trigonal Ga$_{8}$Sb$_{3}$Se$_{8}$ (space group P-3); HSE06; calculated band gap 1.1 eV
rhombohedral Ba$_{2}$Al$_{2}$GeO$_{3}$ (space group R32); HSE06; calculated band gap 2.0 eV